r2SCAN gives Pt3RhMg2Si4 (P-4m2) a ρλ figure of merit along the worst transport axis of 33.4 ×10⁻¹⁶ Ω m². r2SCAN gives PtIr3Sr2Ge4 (P-4m2) a ρλ figure of merit along the worst transport axis of 41.6 ×10⁻¹⁶ Ω m². r2SCAN gives AuPd6Ba2Si (C2/m) a ρλ figure of merit along the worst transport axis of 34.2 ×10⁻¹⁶ Ω m². r2SCAN gives PdCa2Ge3 (P6/mmm) a ρλ figure of merit along the worst transport axis of 44.1 ×10⁻¹⁶ Ω m².